Simulation summary

With rev-vdW-DF2, we obtain for the reaction AlH(EtCp)* → Al(EtCp)* + H* on Al-terminated Ni2Al3(10-11) a length of the breaking Al-H bond in the transition state of 2.70 Å, an imaginary frequency of the transition state (magnitude, rigid slab) of 36 cm-1, a net adsorbate charge at the transition state from Bader analysis of -0.77 e and a change in forward activation energy on including zero-point energy of -0.03 eV. Calculations on cleavage of hydrogen from surface-bound AlH2I, with AlHI and H both staying adsorbed, on NiAl(100) terminated by aluminum with rev-vdW-DF2 yield a length of the breaking Al-H bond in the transition state of 2.64 Å, an imaginary frequency of the transition state (magnitude, rigid slab) of 89 cm-1, a net adsorbate charge at the transition state from Bader analysis of -1.19 e and a change in forward activation energy on including zero-point energy of -0.06 eV.